Simulation summary

When HfMoC2 [P63/mmc] is calculated with r2SCAN+SOC, the formation energy is -0.7 eV per atom.
When PtAg2Cu4 [I4/mmm] is calculated with r2SCAN+SOC, the formation energy is 0.1 eV per atom.
We ran PET-MAD-S 1.6 (machine-learned potential) on Ti2NbWN2 [P4mm] and found that its formation energy is -0.6 eV per atom.
When MnFe2Co [I4/mmm] is calculated with RPA@PBEsol (remark: doubtful: it includes the strain energy of another functional's geometry), the formation energy is 0.1 eV per atom.
When Ag2ScAlO4 [P-3m1] (1 + 1 superlattice) is calculated with AM05 (remark: doubtful: it includes the strain energy of another functional's geometry), the formation energy is -2.1 eV per atom.
We ran r2SCAN+SOC on TiTa2Pt [Ama2] and found that its formation energy is -0.6 eV per atom.
We ran GGA-PBEsol on ordered NiSn0.5Ge1.5 [Pn-3m] and found that its formation energy is -0.2 eV per atom.
We ran r²SCAN on InGaAl2Sb4 [I-4] and found that its formation energy is -0.2 eV per atom.
When NiGa2Al6 [P-62m] is calculated with AM05, the formation energy is -0.2 eV per atom.
When LaPtAl3 [I4mm] is calculated with TPSS, the formation energy is -0.8 eV per atom.
When AlTaO4 [F-43m] is calculated with r2SCAN+D3(BJ)-ATM, the formation energy is -3.0 eV per atom.
When Pb2CdSnTe4 [R-3m] is calculated with r²SCAN, the formation energy is -0.4 eV per atom.
We ran TM on YNiCuSi2 [I-4m2] and found that its formation energy is -0.8 eV per atom.
We ran rMS-RPBEl on CeZn2GaAl [Imm2] (remark: doubtful: it includes the strain energy of another functional's geometry) and found that its formation energy is -0.4 eV per atom.
We ran HSE on AgAuSn [I4mm] and found that its formation energy is 0.0 eV per atom.
When Rb5CuSbAs [R3m] is calculated with rev-vdW-DF2, the formation energy is -0.3 eV per atom.
When SrAl2H2 [P-3m1] is calculated with GGA-PBEsol, the formation energy is -0.3 eV per atom.
We ran WC on Pd4SiGe [Imma] (remark: doubtful: it includes the strain energy of another functional's geometry) and found that its formation energy is -0.6 eV per atom.
We ran BLYP on LaCoNiGa5 [Imm2] and found that its formation energy is -0.4 eV per atom.
When ZrNbSn2Sb2 [P4mm] is calculated with MS-PBEl, the formation energy is -0.4 eV per atom.
When V2Ru2Co3Pt [Fmmm] is calculated with HSE, the formation energy is 0.0 eV per atom.
When TaAgAl [Imma] is calculated with r²SCAN, the formation energy is 0.0 eV per atom.
We ran r2SCAN+rVV10 on Sc4In2N [I4/mmm] and found that its formation energy is -1.0 eV per atom.
When MgPd2Sn [Fm-3m] is calculated with PET-OMat-S (machine-learned potential), the formation energy is -0.7 eV per atom.